With HSE06 + SOC, we obtain for positive charge carriers (holes) in Cs3H5Zn (I4/mcm) a thermopower S with 1e+18 carriers/cm³ at 600 K of 552 μV K⁻¹, a thermopower S with 1e+19 carriers/cm³ at 600 K of 355 μV K⁻¹, a thermopower S with 1e+20 carriers/cm³ at 600 K of 172 μV K⁻¹ and a thermopower S with 1e+21 carriers/cm³ at 600 K of 57 μV K⁻¹.
Calculations on positive charge carriers (holes) in Br3NbSe (P2/c) with r2SCAN + SOC (remark: The undoped crystal's own electrons and holes change the coefficient by 10 μV/K or more up to 10¹⁹ per cm³ at 900 K, and the second set's often at heavier doping and lower temperature too. Those values hang on the gap, and on giving electrons and holes the same relaxation time. r2SCAN usually makes a gap too narrow. HSE06 gives these bands a gap of 1.68 eV) yield a thermopower S with 1e+18 carriers/cm³ at 600 K of 678 μV K⁻¹, a thermopower S with 1e+19 carriers/cm³ at 600 K of 482 μV K⁻¹, a thermopower S with 1e+20 carriers/cm³ at 600 K of 286 μV K⁻¹ and a thermopower S with 1e+21 carriers/cm³ at 600 K of 103 μV K⁻¹.
With r2SCAN + SOC, we obtain for free carriers (electrons) in Gd2S3-type yttrium oxide (Pnma) a thermopower S with 1e+18 carriers/cm³ at 600 K of -536 μV K⁻¹, a thermopower S with 1e+19 carriers/cm³ at 600 K of -340 μV K⁻¹, a thermopower S with 1e+20 carriers/cm³ at 600 K of -157 μV K⁻¹ and a thermopower S with 1e+21 carriers/cm³ at 600 K of -41 μV K⁻¹.
Calculations on positive charge carriers (holes) in NASICON-type sodium zirconium phosphate with r2SCAN + SOC yield a thermopower S with 1e+18 carriers/cm³ at 600 K of 690 μV K⁻¹, a thermopower S with 1e+19 carriers/cm³ at 600 K of 492 μV K⁻¹, a thermopower S with 1e+20 carriers/cm³ at 600 K of 295 μV K⁻¹ and a thermopower S with 1e+21 carriers/cm³ at 600 K of 107 μV K⁻¹.
Calculations on free carriers (electrons) in ZrOF2 (zirconyl fluoride) (Pca21) with HSE06 + SOC yield a thermopower S with 1e+18 carriers/cm³ at 600 K of -820 μV K⁻¹, a thermopower S with 1e+19 carriers/cm³ at 600 K of -621 μV K⁻¹, a thermopower S with 1e+20 carriers/cm³ at 600 K of -423 μV K⁻¹ and a thermopower S with 1e+21 carriers/cm³ at 600 K of -225 μV K⁻¹.
With HSE06 + SOC, we obtain for positive charge carriers (holes) in K2AlF5 (potassium pentafluoroaluminate) (P4/mmm) (remark: The holes are so heavy that they may hop rather than move in bands, which the calculation assumes) a thermopower S with 1e+18 carriers/cm³ at 600 K of 816 μV K⁻¹, a thermopower S with 1e+19 carriers/cm³ at 600 K of 618 μV K⁻¹, a thermopower S with 1e+20 carriers/cm³ at 600 K of 419 μV K⁻¹ and a thermopower S with 1e+21 carriers/cm³ at 600 K of 220 μV K⁻¹.
Calculations on free carriers (electrons) in Au2BaS4Sn (C2221) with HSE06 + SOC yield a thermopower S with 1e+18 carriers/cm³ at 600 K of -467 μV K⁻¹, a thermopower S with 1e+19 carriers/cm³ at 600 K of -273 μV K⁻¹, a thermopower S with 1e+20 carriers/cm³ at 600 K of -110 μV K⁻¹ and a thermopower S with 1e+21 carriers/cm³ at 600 K of -40 μV K⁻¹.
Calculations on electrons in Y4Ti3O12 (P-1) with HSE06 + SOC (remark: The electrons are so heavy that they may hop rather than move in bands, which the calculation assumes) yield a thermopower S with 1e+18 carriers/cm³ at 600 K of -754 μV K⁻¹, a thermopower S with 1e+19 carriers/cm³ at 600 K of -556 μV K⁻¹, a thermopower S with 1e+20 carriers/cm³ at 600 K of -357 μV K⁻¹ and a thermopower S with 1e+21 carriers/cm³ at 600 K of -155 μV K⁻¹.